First-principles data

ωB97M-V//PBE0-D3(BJ) predicts that the gas-phase reaction In(NiPr2)3 → InH(NiPr2)2 + iPrN=CMe2 (remark: not checked against measurements) has an enthalpy of reaction at 298 K of 67.5 kJ/mol, a reaction free energy at 298 K and 1 bar of 2 kJ/mol, a reaction free energy at 500 K and 1 bar of -44 kJ/mol and a reaction free energy at 700 K and 1 bar of -90 kJ/mol. HSE06 on r2SCAN geometries gives an O atom (bonded to 2 Ga and 1 Zn; 3.52 Å from the defect) at an O vacancy (charge +2; the missing O was bonded to 2 Ga and 1 Zn; nearest metals Ga at 2.0 Å, Zn at 2.4 Å, Ga at 2.9 Å, Ga at 3.0 Å and Ga at 3.1 Å) in a-GaZnO (Ga:Zn = 5:1) (remark: such values missed their lab check; a learned potential made the glass; includes a lasting rearrangement of the glass) a nuclear quadrupole coupling constant C_Q of ¹⁷O of 5.57 MHz. ωB97M-V//PBE0-D3(BJ) gives the gas-phase reaction SiH2Cl2 + H2O → SiH2Cl(OH) + HCl (remark: not checked against measurements; the barrier from the reactants' complex may be much higher) a one-step barrier height in enthalpy at 298 K with respect to the free reactants of 55.1 kJ/mol, a single-step Gibbs energy of the transition state relative to separated reactants at 298 K and 1 bar of 99 kJ/mol, a single-step Gibbs energy of the transition state relative to separated reactants at 500 K and 1 bar of 129 kJ/mol and a single-step Gibbs energy of the transition state relative to separated reactants at 700 K and 1 bar of 159 kJ/mol. HSE06 on r2SCAN geometries predicts that a Zn atom (bonded to 4 O at 1.96 to 2.05 Å) (the higher in coupling of 2 such) in amorphous In-Ga-Zn oxide (In:Ga:Zn = 1:1:4) (defect-free, quenched sample 4) (remark: such values missed their lab check; a learned potential made the glass) has a ⁶⁷Zn C_Q of 24.9 MHz. HSE06 gives interstitial O in amorphous InGaZnO4 of low density (4.75 g/cm³) (mean over sites) (remark: a learned potential made the glass; not checked against measurements, and a related check on crystals missed) an E(0/2-) - E_VBM of 1.48 eV. r2SCAN + Boltzmann transport with a constant mean free path gives Zr5AlSn3 (space group P6_3/mcm) (r2SCAN lattice parameters and atomic positions) (remark: not checked against measurements) a three-axis-averaged transverse orbital Δρ/ρ(0) at Bℓ = 100 T nm (ℓ the mean free path) of 4.5 %, a three-axis-averaged transverse orbital Δρ/ρ(0) at Bℓ = 1000 T nm (ℓ the mean free path) of 89 %, a longitudinal orbital MR ratio [ρ(B) − ρ(0)]/ρ(0) at Bℓ = 100 T nm, three-axis mean of 1.9 % and a longitudinal orbital MR ratio [ρ(B) − ρ(0)]/ρ(0) at Bℓ = 1000 T nm, three-axis mean of 27 %. rev-vdW-DF2 gives SiI2N(C(CH3)(NCH3))(CH3)* on CoSi2(110) (Co/Si termination) (remark: this method missed its lab check; some starts fell apart, so it may be short-lived) an E_form relative to CH4, NH3, SiH4, HI and H2 gases of 0.11 eV. r2SCAN + Landauer transport gives the Σ31 (7-32)[11-2] symmetric tilt grain boundary in fcc Rh (remark: this method missed its lab check) a RA of 0.331 fΩ m², an average reflection probability R of 43.8 % and a Landauer G/A of 1.323 ×10¹⁵ S/m². r2SCAN+rVV10 predicts that AlMe2Cl adsorbed on bare θ-TaN(0001), ending in Ta (undissociated, 1.12 molecules/nm²) (remark: the surface is metastable, as it has a lower form; at best metastable, as a reacted form is lower in r2SCAN+rVV10) has a Q_Bader(adsorbate), net of -0.63 e and a work function change upon adsorption of -0.87 eV. ωB97M-V//ωB97X-D3(BJ) gives gaseous WF(OH)⁻ (anion of: fluoro(hydroxo)tungsten) a spin multiplicity of the lowest electronic state of 4. rev-vdW-DF2 gives the reaction SiIOH* → SiOH* + I* on Si-terminated tetragonal MoSi2(112) (remark: this method missed its lab check) a reaction barrier measured from the adsorbed reactant of 0.09 eV. HSE06 predicts that V_O–N complex near the a-HfO2/a-In2O3 interface (distance from interface 1 into the amorphous In2O3: 2.4 Å) (remark: one site in one model; one charge is only metastable; the glass itself may hold the carrier; includes a wider rearrangement of the stack; this method missed its lab check) has an ε(+4/+3) − E_VBM, a-In2O3 of 2.29 eV, an ε(+2/+1) − E_VBM, a-In2O3 of 2.12 eV, an ε(+2/-1) − E_VBM, a-In2O3 of 2.10 eV and an ε(+1/0) − E_VBM, a-In2O3 of 2.29 eV.